First-principles data

## H-terminated Si(001)-(2×1), band of the rock of GeH2 bonded to two Si (one mode per cell) at the reacting site before the step H* + H* → H2(g) (with one atom from each of two neighbouring top atoms that aren't dimerised (GeH-H and GeH-H); each site atom also has an outer H), 2.4 nm² supercell
PBEsol results
remark: not checked against measurements; less sure, as it couples to atoms that were held
absolute IR intensity A per cell (E-field perpendicular to the surface): 0.1 km/mol

## interstitial molecular O2 in amorphous InGaZnO4, site by a void, relaxed structure for q = 0: triplet O2, zero metal coordination on each O
HSE06 (relaxed in HSE06) results
remark: a learned potential made the glass; not checked against measurements, and a related check on crystals missed; one site in one model; includes a lasting rearrangement of the glass
effective electron–electron correlation energy U: -0.06 eV

## the reaction AlH(CH3)2* + TaF5* → AlH(CH3)2F* + TaF4* on Al-terminated Al3Ta(110)
RPBE//rev-vdW-DF2 results
remark: this method puts whole depositions too far uphill
reaction energy with each species adsorbed separately: -0.66 eV

## gaseous TaCl3(OMe)⁻, singlet, anion of: trichloro(methoxo)tantalum
r2SCAN-D4//ωB97X-D3(BJ) results
electronic energy difference (triplet minus singlet): 0.19 eV

## Zn+V co-substituted AlN in the zinc blende structure (cation site fractions: Zn 33.3%, V 16.7%), fully relaxed, single Al24Zn16V8N48 SQS
PBEsol results
remark: not checked against measurements
lattice parameter a: 4.447 Å

## non-crystalline SiCN hydrogenated to 39 at.% H (cell formula Si36N22C28H54), one CO2 molecule, saddle-point configuration at one amorphous cell's bottleneck, nearest atom 1.9 Å from the bottleneck center in the gas-free matrix, minimum penetrant–matrix distance C–H 2.02 Å
r2SCAN+rVV10 results
remark: the glass is a bond-switching model; for the intact gas, which may also react with the glass
QTAIM charge of the molecule: -0.07 e
longest molecular bond length: 1.171 Å
displacement of the most displaced atom of the amorphous host: 1.38 Å
host strain energy: 0.20 eV

## wurtzite GaN containing 20.8 at.% boron relative to total cations, fully relaxed, single Ga38B10N48 SQS
PBEsol results
remark: the same calculation in r2SCAN+rVV10 missed its lab check
ε∞ perpendicular to c: 5.75
high-frequency dielectric constant parallel to the c axis: 6.06

## gas-phase dissociative ionization e⁻ + In(OMe) → In⁺ + OCH3 + 2 e⁻
r2SCAN-D4//ωB97X-D3(BJ) results
remark: not checked against measurements
0 K thermochemical limit for the reaction: 9.19 eV

## bare Ru(0001) surface, O atom (bonded to C, and to Ru of the surface) of intact adsorbed EtCOOH, coverage 0.99 × 10¹⁴ cm⁻²
r2SCAN ΔSCF on r2SCAN+rVV10 geometries results
remark: not checked against measurements
core-level O 1s binding-energy shift (relative to O bonded to C in gaseous EtCOOH, after adding the adsorbate-free surface's work function): -0.72 eV
initial-state part of the O 1s shift (relative to O bonded to C in gaseous EtCOOH, after adding the adsorbate-free surface's work function): 2.26 eV
final-state (screening) part of the O 1s shift (relative to O bonded to C in gaseous EtCOOH, after adding the adsorbate-free surface's work function): -2.98 eV

## m-HfO2, Au interstitial (Au_i), total magnetic moment 1 μB for q = 0 and 0 μB for q = -1
HSE06 results
remark: one charge is never the lowest (negative U); one vibration describes it poorly; such barriers missed their lab check, and real ones can be far lower
classical electron trapping barrier from configuration-coordinate potential energy curves, defect charge 0 before capture: 0.55 eV
Marcus-theory energy barrier to electron capture, initial charge 0: 0.10 eV

## gaseous SbH2I⁺, doublet, cation of: dihydridoiodoantimony
ωB97X-D3(BJ) results
zero-point energy: 0.383 eV

## a-SiO2 (4.1 OH/nm²), reaction O-H* + HfCp(OMe)3 → O-Hf(C5H5)(OMe)2* + MeOH (HfCp(OMe)3 = (cyclopentadienyl)trimethoxohafnium), 1.45 nm² surface unit cell
optB88-vdW//r2SCAN+rVV10 results
remark: r2SCAN+rVV10 missed its lab check on barriers; one patch of a glass that a learned potential made; the slab has a lower form
energy barrier with respect to the adsorbed state: 0.40 eV
transition-state level, with the zero of energy at the separated reactants: -1.27 eV

## isolated neutral Ca–Cr atom pair, lab energies for Cr on stationary Ca, classical scattering off the repulsive wall of the lowest electronic state found
scalar-relativistic r2SCAN results
remark: not checked against measurements
elastic stopping cross section at 230 eV: 355 eV Å²
elastic stopping cross section at 689 eV: 623 eV Å²
elastic stopping cross section at 2297 eV: 1090 eV Å²
elastic stopping cross section at 6892 eV: 1550 eV Å²

## gas-phase dissociative electron attachment e⁻ + SiH2(OiPr) → SiH(OiPr) + H⁻
ωB97M-V//ωB97X-D3(BJ) results
remark: not checked against measurements
0 K thermochemical limit for the reaction: 1.40 eV

## polar orthorhombic (Pca21) Hf0.5Zr0.5O2 with La on 12.5% of the cation sites and compensating vacancies on 3.12% of the O sites, (111) film at +2% biaxial strain, one quasi-random Hf14Zr14La4O62 cell, single domain, axis 1 the long one and 3 along the polarization as counted from fluorite
LDA results
remark: not checked against measurements; the polar phase is strongly distorted
elastic constant C11: 279 GPa
elastic constant C22: 344 GPa
elastic constant C33: 354 GPa
elastic constant C23: 123 GPa
elastic constant C13: 105 GPa
elastic constant C12: 105 GPa

## 4H-CSi [P6_3mc, hexagonal], vacancy–N defect pair (Vac_Si–N_C), ground-state configuration in each charge state
r2SCAN results
remark: not checked against measurements
relaxation volume in charge state 0: 0.4 Å³
strain derivative of the formation energy in charge state 0 under tensile biaxial strain in the (001) plane: 63 meV/%
strain sensitivity of the defect formation energy under [100] uniaxial tensile stress, signed minimum over orientations (q = 0): 8 meV/%
dE_f/dε for uniaxial stress ∥ [100] (ε > 0 in tension, q = 0, max. over orientations): 34 meV/%

## interstitial oxygen in a monoclinic HfO2(010) stack between TiN(001) electrodes, enriched by 7.5 O per nm², outer atomic plane of the electrode at interface 2, 9.4·10¹³ per square centimeter
PBEsol results
remark: one site in one model; the defect moves or rebonds away from this site; includes a wider rearrangement of the stack; not checked against measurements
formation energy with EF at the electrode Fermi level, relative to O2 molecules: -2.37 eV

## hydroxylated tetragonal SrTiO3(001), SrO-ended, with 3.3 OH that bridge two Sr and 3.3 lattice OH per nm², etch step HBr(g) → Br (on 2 Sr) + H (on 1 O) (HBr splitting its H-Br bond, starting over Sr and O), surface unit cell of 1.21 nm²
r2SCAN+rVV10 results
remark: not checked against measurements; the surface is metastable, as it has a lower form
reaction energy from the separated reactants to the product: -2.28 eV
E_product − E_reactants for the same dissociation (reactants separated, product the lowest in energy found and possibly bonded otherwise than written): -2.34 eV

## wurtzite GaN, Al atom occupying a Ga lattice site (Al_Ga), charge state 0, defect concentration 1×10²⁰ cm⁻³, orientational average
r2SCAN + T-matrix and Boltzmann transport results
remark: this method missed its lab check
κL (300 K, boundary MFP 20 nm): 18.4 W/(m·K)
κL (300 K, boundary MFP 100 nm): 45.3 W/(m·K)
κL (300 K, boundary MFP 1000 nm): 98.4 W/(m·K)

## N on O's site in amorphous In-Ga oxide (In:Ga = 1:2), at an O site originally bonded to Ga at 1.83 Å, In at 2.06 Å, In at 2.15 Å
r2SCAN results
remark: a learned potential made the glass; not checked against measurements, and a related check on crystals missed; one site in one model
O vacancy filling energy relative to ½N2 (q = 0 empty, q = -1 filled, EF at the CBM, negative if exothermic): -0.11 eV
O vacancy filling energy relative to ½N2 (q = +2 empty, q = -1 filled, EF at the CBM, negative if exothermic): 0.00 eV

## reaction MoF3(NH2)(g) + e⁻ → MoF3⁺(g) + NH2⁻(g) + e⁻
CCSD(T)//ωB97X-D3(BJ) results
remark: not checked against measurements
0 K thermochemical limit for the reaction: 11.71 eV

## amorphous indium gallium zinc oxide with an atomic ratio of In:Ga:Zn = 1:3:2, O atom (neighbours Ga at 1.81 Å (which has 4 O), Zn at 1.93 Å (4 O), In at 2.09 Å (5 O)), quenched, defect-free, sample ID 4, 1 eV broadening applied, energy calibrant: measured ZnO peak
LAK with a full core hole on r2SCAN geometries results
remark: not checked against measurements; a learned potential made the glass
O K-edge absorption cross section at the 1st of 3 peaks: 0.99 Mb
O K-edge XAS intensity at the top of peak 2 of 3 (as a cross section): 0.49 Mb
maximum cross-section of the 3rd of 3 peaks in the O K-edge absorption spectrum: 0.45 Mb

## Sr-Zr co-doped h-BN-like GaN (8.33% Sr, 8.33% Zr of cation sites), constrained to be planar, fully relaxed, single Ga40Sr4Zr4N48 SQS
PBEsol results
remark: not checked against measurements
lattice parameter a: 3.425 Å
unit-cell parameter c: 4.740 Å

## Rh/Rh(111), single adatom at an A-type step with alternating Rh and W edge atoms
transition-state theory on RPBE with PBEsol's prefactor results
remark: the same calculation in r2SCAN+rVV10 missed its lab check on barriers; the added element's arrangement is assumed
ledge-diffusion hop rate per path along the step bottom at 25 °C: 9.9e-07 s⁻¹
ledge-diffusion hop rate per path along the step bottom at 100 °C: 0.0055 s⁻¹
ledge-diffusion hop rate per path along the step bottom at 250 °C: 100 s⁻¹
ledge-diffusion hop rate per path along the step bottom at 400 °C: 24000 s⁻¹

## bixbyite In2O3, H–vacancy defect pair (H_i–Vac_O), total magnetic moment 0 μB for q = +3 and 1 μB for q = +2
DD-r2SCAN results
remark: one charge is never the lowest (negative U); the pair isn't bound at some charges
generalised configuration coordinate offset ΔQ between the +3 and +2 charge states: 2.60 amu^½ Å
largest atomic displacement between the +3 and +2 charge states: 0.12 Å

## YF3(010), reaction Y(C2H5)* + F* + C2H6(g) → Y(C2H5)2* + HF(g) at a top Y atom (originally bonded to 8 F), 1.66 nm² cell
r2SCAN+rVV10 results
remark: not checked against measurements
energy of reaction for ligand uptake: 3.04 eV

## AlMe3 adsorbed on bare NiO(100), adsorbed as the whole molecule, 0.73 per square nanometre
r2SCAN+rVV10 results
remark: not checked against measurements; no Hubbard U
adsorption energy with respect to half a free trimethylaluminium dimer: -1.81 eV

## an isolated pair of neutral Ca and As atoms, lowest electronic state found, relative to the separate atoms
scalar-relativistic Hartree-Fock results
remark: not checked against measurements
pair interaction energy at an interatomic distance of 0.5 Å: 1216.1 eV
pair interaction energy at an interatomic distance of 0.6 Å: 671.3 eV
pair interaction energy at an interatomic distance of 0.7 Å: 408.3 eV
pair interaction energy at an interatomic distance of 0.8 Å: 265.8 eV
pair interaction energy at an interatomic distance of 0.9 Å: 178.1 eV
pair interaction energy at an interatomic distance of 1 Å: 119.6 eV

## amorphous ternary oxide containing gallium and zinc in a mole ratio of 1 to 5, Zn atom (bonded to 4 O at 1.95 to 2.18 Å), quenched sample no. 2, free of defects
r2SCAN with semicore states results
remark: such values missed their lab check; a learned potential made the glass
nuclear quadrupole coupling constant C_Q of ⁶⁷Zn: 21.0 MHz

## substitutional Mg at the Al site of the Σ5 (310)[001] symmetric tilt grain boundary in CsCl-type NiAl, Γ = 1/0.78 atoms/nm²
RPBE results
remark: not checked against measurements
Rice-Wang strengthening energy per solute atom (positive = strengthening, negative = embrittling), solute left at its as-cleaved site: 0.01 eV

## tetragonal (P42/nmc) Hf0.5Zr0.5O2 with Al on 12.5% of the cation sites, Si on 6.25% of the cation sites and compensating vacancies on 3.12% of the O sites, stress-free, one quasi-random Hf13Zr13Al4Si2O62 cell
r2SCAN+rVV10 results
remark: not checked against measurements; the tetragonal cell is distorted, and is tetragonal only on average
smallest pseudocubic lattice constant: 5.001 Å
median of the three pseudocubic lattice parameters: 5.041 Å
longest edge of the pseudocubic cell: 5.195 Å

## pristine Co(0001), MoCl5 adsorbed on a full inhibitor layer of acetic acid (bound by AcOH → C2H3O2* + ½ H2; 6.8 per nm²), less one molecule per cell,, 1.47 nm² surface unit cell
r2SCAN+rVV10 results
remark: not checked against measurements; it binds more strongly between the inhibitors; the adsorbed precursor is ionized, so this holds only at about one per cell
molecular adsorption energy (negative if bound): -1.91 eV